Simulation summary

* Zn2GeTe4(101) in I-42m, 16.0 Å slab: DFT-r2SCAN ionization potential 5.41 eV
* α-NaVO3 in C2/c, (001) surface, 11.1 Å film: DFT-HSE06 ionization potential 8.07 eV
* Pb7Se6Te(100) in C2/m, 13.6 Å slab: DFT-r2SCAN ionization potential 4.62 eV
* Sr2Cu2ZnO2S2 in I4/mmm, (100) surface, 4.0 Å film: r2SCAN+D3(BJ)-ATM ionization potential 1.97 eV
* Rb2TeCl6(101) in I4/m, 17.7 Å slab: DFT-HSE06 ionization potential 6.66 eV
* AlSiP3(100) in Pnma, 11.7 Å slab: DFT-HSE06 (remark: doubtful: the cells may differ in a second way, such as a distortion that only some of them made, so their differences needn't come from the stated change) ionization potential 5.57 eV
* HfS2, Ti substituting for Hf in a sheet, 25% Ti: DFT-PBEsol ionization potential 6.15 eV
* MnKCl3(001) in P21/m, 8.0 Å slab: EV93 (remark: not the ground state) ionization potential 5.19 eV
* Li2PdBr6 in P-31m, sheet, 1 layer: DFT-r2SCAN ionization potential 7.44 eV
* SrGeTeO6(11-20) in P312, 10.2 Å slab: DFT-r2SCAN ionization potential 7.10 eV
* SnPtO4 in C2/m, sheet, 3 layers: HSE06+D3 ionization potential 8.66 eV
* PtPdAs4(001) in P21/c, 6.0 Å slab: DFT-r2SCAN ionization potential 5.13 eV
* YAgSnTe3 in P21/m, (100) surface, 8.5 Å film: DFT-PBEsol ionization potential 4.23 eV
* Mg2Cd3Te5 in Imm2, (100) surface, 9.2 Å film: DFT-r2SCAN ionization potential 5.81 eV
* HgCu2GeSTe3(010) in Cm, 4.2 Å slab: SCAN+rVV10 ionization potential 5.45 eV
* BiAgSrBa(110) in F-43m, 5.7 Å slab: r2SCAN+SOC ionization potential 2.77 eV
* PbZrO4(110) in I41/a, 3.7 Å slab: r2SCAN+rVV10 ionization potential 6.86 eV
* AgScF4(010) in P21/c, 10.3 Å slab: DFT-HSE06 ionization potential 7.76 eV
* MoNaF6(001) in Fm-3m, 4.2 Å slab: DFT-PBEsol ionization potential 5.24 eV
* MgSiPAs, (010) film, about 8 Å thick ({110} on the underlying tetragonal axes), with Bi for the outermost As: DFT-r2SCAN ionization potential 5.02 eV
* Zn2Hg3Te5(100) in C2, 5.0 Å slab: DFT-PBEsol ionization potential 5.04 eV
* PtTe2 in C2/m, sheet, 1 layer: rVV10 ionization potential 4.86 eV
* AgKSe(100) in P4/nmm, 8.9 Å slab: HSEsol ionization potential 4.04 eV
* TlAgS(010) in Pnma, 4.3 Å slab: DFT-PBEsol ionization potential 4.31 eV